Computed values

1. (11-20) SrSnS3 surface in R-3, 6.8 Å thick film: r2SCAN+rVV10 IP 6.1 eV
2. (001) orthorhombic antiperovskite Ba3SiO surface, 11.1 Å thick film: HSE06 IP 1.8 eV
3. (010) Sn4OF6 surface in P212121, 10.7 Å thick film: HISS+SOC IP 6.6 eV
4. CaThBr6 in Pmma, nanosheet, 2-layer stack: HSEsol+SOC (remark: doubtful: the cell may not be fully relaxed) IP 7.1 eV
5. (010) ordered Ga2Se1.5Te1.5 surface in Cm, 6.1 Å thick film: PBEsol IP 5.4 eV
6. ordered ZrSe1.5Te0.5 in C2/m, nanosheet, 2-layer stack: HSE06+D3 IP 5.5 eV
7. (100) SrSbO2Cl surface in Cmcm, 11.3 Å thick film: PBEsol IP 6.1 eV
8. (001) pyrite-type GeN2 surface in Pa-3, 7.0 Å thick film: PBEsol IP 4.9 eV
9. PdSnSe4, sheet: rev-vdW-DF2 IP 5.7 eV
10. (100) AgHg2AlS4 surface in I-42m, 5.8 Å thick film: r²SCAN IP 6.6 eV
11. (001) Ca2AsH surface in P4/nmm, 8.1 Å thick film: r²SCAN IP 3.1 eV
12. KNa2VO4, (100) surface slab, thickness ≈ 14 Å, indices referred to the ordered cell, Se substituted for the outermost O: HSE12 IP 6.9 eV
13. GeTe, nanosheet: HSE06 IP 4.6 eV
14. (100) KBH4 surface in P42/nmc, 7.0 Å thick film: LAK IP 6.7 eV
15. Sn2TeS6 in P-31m, nanosheet, 4-layer stack: TM IP 5.9 eV
16. (010) AgInTiS3 surface in Cmcm, 22.7 Å thick film: r²SCAN IP 4.4 eV
17. (010) Ga3BNAs3 surface in Cm, 7.3 Å thick film: HSE06 IP 5.4 eV
18. SnBiSe in P3m1, sheet, 1 layer: mTASK (remark: doubtful) IP 2.6 eV
19. (110) AgBiSF2 surface in Cmcm, 11.0 Å thick film: SG4 IP 5.9 eV
20. (100) TlGaSe2 surface in I4/mcm, 8.0 Å thick film: WC IP 5.7 eV
21. Hf2Sn2PtSe10 in Cm, nanosheet, 1 layer thick: HSE06 IP 6.2 eV
22. FrCuAs in C2/m, (110) surface, 11.9 Å film: r²SCAN IP 3.8 eV
23. (11-20) ordered Hg0.2Zn0.8S0.6Te0.4 surface in R3m, 8.1 Å thick film: r²SCAN IP 5.8 eV
24. Ga2AlAs3 in P31m, (10-10) surface, 12.0 Å film: GAM IP 5.0 eV
25. AgCl in P42/mnm, (110) surface, 22.5 Å film: rVV10 (remark: doubtful: the cells may differ in a second way, such as a distortion that only some of them made, so their differences needn't come from the stated change) IP 6.1 eV; vs experiment: AgCl (Fm-3m): ionisation energy = 7.55 eV (UPS)
26. MoSSe, nanosheet: PBEsol IP 5.6 eV
27. (10-10) Cs2InBiI6 surface in R-3, 10.2 Å thick film: r2SCAN+D3(BJ) IP 5.2 eV
28. BaSn2Te3 in Pmc21, (110) surface, 4.1 Å film: BEEF-vdW IP 4.8 eV
29. Nb3TeI7 in P3m1, nanosheet, 3-layer stack: rVV10 (remark: doubtful) IP 4.3 eV
30. (11-20) Mg2PbS3 surface in P-3m1, 9.5 Å thick film: WC IP 4.6 eV
31. (010) Cd2ZnSe3 surface in Imm2, 12.6 Å thick film: r²SCAN IP 5.9 eV
32. (010) BaAu2GeTe4 surface in I222, 15.9 Å thick film: PBEsol+D3(BJ) IP 5.3 eV